crystal & symmetry & system & method & result \\
\hline
Mg$_{2}$SnSe$_{4}$ & Fd$\bar{3}$m, cubic & +1.6% (001) biaxial strain, out-of-plane dimension fixed & DFT-r2SCAN & E$_{strained}$ − E$_{unstrained}$ 4.695 meV atom⁻¹; half-trace of the in-plane stress tensor (compression negative) 1.883 GPa \\
Hf5Al2N3 & R-3m & -1% uniaxial strain along [11-20] & PET-MAD-S 1.6 (machine-learned potential) & E$_{strained}$ − E$_{unstrained}$ 1.265 meV atom⁻¹; axial stress under uniaxial loading (tensile positive) -2.711 GPa \\
Co$_{3}$Pt$_{2}$PdNi$_{2}$ & Pmmm, orthorhombic & uniaxial [001] strain of +2.4% & EAM (force field) & E$_{strained}$ − E$_{unstrained}$ 2.039 meV atom⁻¹; axial stress under uniaxial loading (tensile positive) 2.286 GPa \\
MgCdZn$_{4}$O$_{6}$ & P3, trigonal & (0001) in-plane biaxial strain of +3% & MACE-MPA-0 (machine-learned potential) & E$_{strained}$ − E$_{unstrained}$ 11.90 meV atom⁻¹; half-trace of the in-plane stress tensor (compression negative) 4.728 GPa \\
Zn4Hg3Se3Te4 & R3m & +2% biaxial strain in the (0001) plane, other dimensions held & SG4 & E$_{strained}$ − E$_{unstrained}$ 6.794 meV atom⁻¹; half-trace of the in-plane stress tensor (compression negative) 1.944 GPa \\
MgAg$_{2}$SnSe$_{4}$ & I$\bar{4}$2m, tetragonal & (110) in-plane biaxial strain of +1.5% & DFT-PBEsol & E$_{strained}$ − E$_{unstrained}$ 2.484 meV atom⁻¹; half-trace of the in-plane stress tensor (compression negative) 1.058 GPa \\
TaMoS2Se2 & - & sheet, +4% uniaxial strain along a shortest lattice vector, other dimensions held & MACE-MPA-0 (machine-learned potential) & E$_{strained}$ − E$_{unstrained}$ 12.34 meV atom⁻¹; uniaxial stress as force per unit width (positive for tension) 2.958 N/m \\
Ti$_{6}$ZnGa & Pm$\bar{3}$, cubic & (001) in-plane biaxial strain of +4.5% & PET-OMat-S (machine-learned potential) & E$_{strained}$ − E$_{unstrained}$ 45.99 meV atom⁻¹; half-trace of the in-plane stress tensor (compression negative) 8.796 GPa \\
In4GaAlN6 & P3 & +1.5% shear strain between [11-20] and [1-100] & GFN1-xTB (tight binding) & E$_{strained}$ − E$_{unstrained}$ 0.229 meV atom⁻¹; stress in shear 0.529 GPa \\
AuCuFe2O4 & P-6m2 & +2.4% biaxial strain in the (0001) plane & PET-OMat-S (machine-learned potential) & E$_{strained}$ − E$_{unstrained}$ 9.289 meV atom⁻¹; half-trace of the in-plane stress tensor (compression negative) 4.761 GPa \\
Zr$_{5}$Al$_{3}$ & I4/mcm, tetragonal & uniaxial [001] strain of -1.5% & DFT-PBEsol & E$_{strained}$ − E$_{unstrained}$ 2.354 meV atom⁻¹; axial stress under uniaxial loading (tensile positive) -2.386 GPa \\
SnZnAg2STe3 & Cm & under biaxial strain of -2% in the (001) plane & PET-MAD-S 1.6+D3(BJ) (machine-learned potential) & E$_{strained}$ − E$_{unstrained}$ 3.484 meV atom⁻¹; half-trace of the in-plane stress tensor (compression negative) -0.982 GPa \\
ordered GaSe$_{0.75}$S$_{0.25}$ & Cm, monoclinic & strained +1.5% in shear between [010] and [100] & MACE-MPA-0+D3(BJ) (machine-learned potential) & E$_{strained}$ − E$_{unstrained}$ 0.197 meV atom⁻¹; stress in shear 0.174 GPa \\
MnFe$_{2}$Si & Fm$\bar{3}$m, cubic & (001) in-plane biaxial strain of +2% & CHGNet 0.3.0 (machine-learned potential) & E$_{strained}$ − E$_{unstrained}$ 1.848 meV atom⁻¹; half-trace of the in-plane stress tensor (compression negative) 1.539 GPa \\
hexagonal Ni$_{3}$Sn & - & uniaxial [11$\bar{2}$0] strain of +1% & PET-MAD-S 1.6 (machine-learned potential) & E$_{strained}$ − E$_{unstrained}$ 0.697 meV atom⁻¹; axial stress under uniaxial loading (tensile positive) 1.737 GPa \\
NaAgCdSeS & P3m1, trigonal & ε = +3% along [1$\bar{1}$00], all other strain components zero & DFT-PBEsol & E$_{strained}$ − E$_{unstrained}$ 3.731 meV atom⁻¹; axial stress under uniaxial loading (tensile positive) 2.021 GPa \\